Calculated properties

Crystal, Space group, Functional, Result
Hf2Au, I4/mmm, DFT-r2SCAN, absolute value of the nuclear quadrupole coupling constant of gold 320 MHz; Au NQR frequency ν_NQR (highest line) 160 MHz
Ca₂Au₂Sb, Immm, r2SCAN+rVV10, absolute value of the nuclear quadrupole coupling constant of gold 464 MHz; Au NQR frequency ν_NQR (highest line) 246 MHz
NiIr₂Ge₃, R-3c, DFT-r2SCAN, absolute value of the nuclear quadrupole coupling constant of iridium 475 MHz; Ir NQR frequency ν_NQR (highest line) 237 MHz
RbAu(N₃)₄, C2/c, DFT-r2SCAN, absolute value of the nuclear quadrupole coupling constant of gold 246 MHz; Au NQR frequency ν_NQR (highest line) 123 MHz
Rb₄IrO₄, I4/m, DFT-r2SCAN, absolute value of the nuclear quadrupole coupling constant of iridium 1048 MHz; Ir NQR frequency ν_NQR (highest line) 524 MHz
KAuO2, Cmcm, DFT-r2SCAN, absolute value of the nuclear quadrupole coupling constant of gold 160 MHz; Au NQR frequency ν_NQR (highest line) 84.0 MHz
BaHg(SeO₃)₂, R-3, DFT-r2SCAN, absolute value of the nuclear quadrupole coupling constant of mercury 40.7 MHz; Hg NQR frequency ν_NQR (highest line) 20.4 MHz
CaPbHgO₄, P2/m, DFT-r2SCAN, absolute value of the nuclear quadrupole coupling constant of mercury 114 MHz; Hg NQR frequency ν_NQR (highest line) 65.1 MHz
NiAuSn₂, P-3m1, DFT-r2SCAN, absolute value of the nuclear quadrupole coupling constant of gold 315 MHz; Au NQR frequency ν_NQR (highest line) 157 MHz
SrAu2Te2, I41/amd, r2SCAN+rVV10, absolute value of the nuclear quadrupole coupling constant of gold 549 MHz; Au NQR frequency ν_NQR (highest line) 276 MHz
Ti₂Ir, I4/mmm, DFT-r2SCAN, absolute value of the nuclear quadrupole coupling constant of iridium 217 MHz; Ir NQR frequency ν_NQR (highest line) 109 MHz
VAu₂, Immm, DFT-r2SCAN, absolute value of the nuclear quadrupole coupling constant of gold 195 MHz; Au NQR frequency ν_NQR (highest line) 97.8 MHz